Calculated properties

Compound; Case; Functional; Remark; Result
Pca2_1 HfO2 (111) slab in vacuum (5 cation layers); c as the polar axis, biaxial strain of -3%, OH⁻/H⁺ adsorbed on the positive/negative polar surfaces, 1 each per 42 Å²; one-shot HSE06 on r²SCAN+rVV10 orbitals and geometries; "not checked against measurements; sensitive to the arrangement of H; the k-mesh can miss a band edge"; "ionisation energy (polarization's positive face) 7.32 eV; ionisation energy (polarization's negative face) 7.28 eV; electron affinity (polarization's positive face) 1.42 eV; electron affinity (polarization's negative face) 1.38 eV; calculated band gap (counting any surface states) 5.9 eV"
a free-standing (010) film of 7 cation layers cut from polar orthorhombic (Pca21) ZrO2; polar axis c, bare; one-shot HSE06 on r²SCAN+rVV10 orbitals and geometries; "this method missed its lab check; the k-mesh can miss a band edge"; "ionisation energy (from the bulk band edge, face with the higher vacuum level) 8.44 eV; ionisation energy (from the bulk band edge, face with the lower vacuum level) 8.31 eV"
Pca2_1 Hf0.5Zr0.5O2 (010) slab in vacuum (6 cation layers); P ∥ c, alternating Hf/Zr planes, 2 H2O(ads)/27 Å² on each face; HSE06 on r²SCAN+rVV10 geometries; "not checked against measurements; sensitive to the arrangement of H; the k-mesh can miss a band edge"; "ionisation energy (mean of both faces) 7.86 eV; electron affinity (mean of both faces) 2.09 eV; calculated band gap (counting any surface states) 5.8 eV"